{"formula": "one bromine atom on suspended graphene containing a single carbon vacancy", "xc": "HSE06-D3(BJ) on r2SCAN+rVV10 geometries", "remark": "barely checked against measurements", "change in adsorption energy from the pristine sheet to the deepest site, negative if more strongly bound [eV]": -1.81}